Computed values

r2SCAN run on Ni2Ga2Sn (space group P-3m1) finished: theoretical band gap with spin-orbit coupling = 0.00 eV
r2SCAN run on MoSi (space group Cmcm, no. 63) finished: mean interband ε2 from 800 to 2500 nm = 22